DFT results

At the r2SCAN level, cubic HfO2 (Fm-3m) shows a softest optical mode frequency at q = 0 (negative if unstable) of 244.7 cm^-1.
At the PBE level, InGaAsBi (Pmm2) shows a softest optical mode frequency at q = 0 (negative if unstable) of 30.88 cm^-1.
According to PBE, YGaO3 (R-3c) has a softest optical mode frequency at q = 0 (negative if unstable) of -127.5 cm^-1, a ⟨ε_∞⟩ of 4.636, a long-wavelength index of refraction (isotropic average) of 2.153 and an optical birefringence (extraordinary minus ordinary) of -0.081.
At the PBE level, Sr2TiSnO6 (P4/mbm, no. 127) (cell parameters taken from Sr2HfSnO6) shows a softest optical mode frequency at q = 0 (negative if unstable) of -261.5 cm^-1, a ⟨ε_∞⟩ of 5.381 and a long-wavelength index of refraction (isotropic average) of 2.320.
According to PBE, SnSi7 (Pm, no. 6) (biaxial ε_∥ = +1.5%, (100) plane) has a softest optical mode frequency at q = 0 (negative if unstable) of 50.93 cm^-1.
According to PET-OMAD-S (machine-learned potential), GaAl2BN4 (Pm) has a softest optical mode frequency at q = 0 (negative if unstable) of 93.57 cm^-1.
At the SevenNet-l3i5+D3(BJ) (machine-learned potential) level, CdZnO2 (R3m) (+0.5% biaxial strain in the (11-20) plane) shows a softest optical mode frequency at q = 0 (negative if unstable) of 60.82 cm^-1.
At the PET-MAD-S 1.6 (machine-learned potential) level, β-PdZn (P4/mmm, no. 123) (+1.6% strain applied along the [001] axis) shows a softest optical mode frequency at q = 0 (negative if unstable) of 174.8 cm^-1.
According to SevenNet-0 (machine-learned potential), Cd2SSe (P-6m2, no. 187) ((0001) in-plane biaxial strain of +2.4%, no out-of-plane cell relaxation) has a softest optical mode frequency at q = 0 (negative if unstable) of 35.22 cm^-1.
According to r2SCAN, rock-salt yttrium monoselenide ((001) in-plane biaxial strain of +2.4%, no out-of-plane cell relaxation) has a softest optical mode frequency at q = 0 (negative if unstable) of 177.3 cm^-1.
According to r2SCAN, Ga4Sb3N (P-43m, no. 215) has a softest optical mode frequency at q = 0 (negative if unstable) of 66.61 cm^-1.
According to Stillinger-Weber (force field), CdZnSSe (R3m, no. 160) has a softest optical mode frequency at q = 0 (negative if unstable) of 89.44 cm^-1.